r²SCAN run on Pd8Zn2As (Immm) finished: ⟨V_Bader⟩(Pd) = 16.2 Å^3, ⟨V_Bader⟩(Zn) = 11.4 Å^3, ⟨V_Bader⟩(As) = 13.6 Å^3
r²SCAN run on Sc2ZrNiAu2Al3 (Amm2) finished: ⟨V_Bader⟩(Sc) = 11.1 Å^3, ⟨V_Bader⟩(Zr) = 14.8 Å^3, ⟨V_Bader⟩(Ni) = 26.6 Å^3, ⟨V_Bader⟩(Au) = 31.1 Å^3, ⟨V_Bader⟩(Al) = 10.8 Å^3
r²SCAN run on K2LaReO6 (Fm-3m) finished: ⟨V_Bader⟩(K) = 18.6 Å^3, ⟨V_Bader⟩(La) = 18.4 Å^3, ⟨V_Bader⟩(Re) = 8.5 Å^3, ⟨V_Bader⟩(O) = 15.1 Å^3
r²SCAN run on Sc2ZrNi2 (P4/mbm) finished: ⟨V_Bader⟩(Sc) = 12.2 Å^3, ⟨V_Bader⟩(Zr) = 20.8 Å^3, ⟨V_Bader⟩(Ni) = 22.4 Å^3
r²SCAN run on RhIr2Al3 (P4/mmm) finished: ⟨V_Bader⟩(Rh) = 20.9 Å^3, ⟨V_Bader⟩(Ir) = 23.0 Å^3, ⟨V_Bader⟩(Al) = 4.4 Å^3
r²SCAN run on Mn5Rh6In (Immm) finished: ⟨V_Bader⟩(Mn) = 10.6 Å^3, ⟨V_Bader⟩(Rh) = 17.7 Å^3, ⟨V_Bader⟩(In) = 14.3 Å^3
r²SCAN run on Ni8Sb (I4/mmm) finished: ⟨V_Bader⟩(Ni) = 10.9 Å^3, ⟨V_Bader⟩(Sb) = 15.5 Å^3
r²SCAN run on La4RuCd (F-43m) finished: ⟨V_Bader⟩(La) = 28.9 Å^3, ⟨V_Bader⟩(Ru) = 29.6 Å^3, ⟨V_Bader⟩(Cd) = 33.3 Å^3
r²SCAN run on Na3UV2S6 (C2/m) finished: ⟨V_Bader⟩(Na) = 9.0 Å^3, ⟨V_Bader⟩(U) = 18.7 Å^3, ⟨V_Bader⟩(V) = 10.9 Å^3, ⟨V_Bader⟩(S) = 28.3 Å^3
r²SCAN run on Sc3MnPt4 (P4/mmm) finished: ⟨V_Bader⟩(Sc) = 9.9 Å^3, ⟨V_Bader⟩(Mn) = 10.9 Å^3, ⟨V_Bader⟩(Pt) = 23.9 Å^3
r2SCAN+rVV10 run on Rb2PbZrSe4 (P2/m) finished: ⟨V_Bader⟩(Rb) = 28.4 Å^3, ⟨V_Bader⟩(Pb) = 25.2 Å^3, ⟨V_Bader⟩(Zr) = 14.3 Å^3, ⟨V_Bader⟩(Se) = 36.1 Å^3
r2SCAN+rVV10 run on C8H15ClN2O (P-1) finished: ⟨V_Bader⟩(C) = 9.0 Å^3, ⟨V_Bader⟩(H) = 6.0 Å^3, ⟨V_Bader⟩(O) = 13.2 Å^3, ⟨V_Bader⟩(N) = 11.0 Å^3, ⟨V_Bader⟩(Cl) = 34.1 Å^3
r2SCAN+U+rVV10 run on CsGeVCl6 (P312) finished: ⟨V_Bader⟩(Cs) = 38.5 Å^3, ⟨V_Bader⟩(Ge) = 15.9 Å^3, ⟨V_Bader⟩(V) = 9.4 Å^3, ⟨V_Bader⟩(Cl) = 31.5 Å^3
r²SCAN run on Sr3Zr2O7 (I4/mmm) finished: ⟨V_Bader⟩(Sr) = 17.6 Å^3, ⟨V_Bader⟩(Zr) = 9.6 Å^3, ⟨V_Bader⟩(O) = 15.4 Å^3
r²SCAN run on Pd2InGa5 (Immm) finished: ⟨V_Bader⟩(Pd) = 19.3 Å^3, ⟨V_Bader⟩(In) = 20.6 Å^3, ⟨V_Bader⟩(Ga) = 16.1 Å^3
r2SCAN+rVV10 run on BaIn2Sb2 (P63/mmc) finished: ⟨V_Bader⟩(Ba) = 29.4 Å^3, ⟨V_Bader⟩(In) = 30.1 Å^3, ⟨V_Bader⟩(Sb) = 43.5 Å^3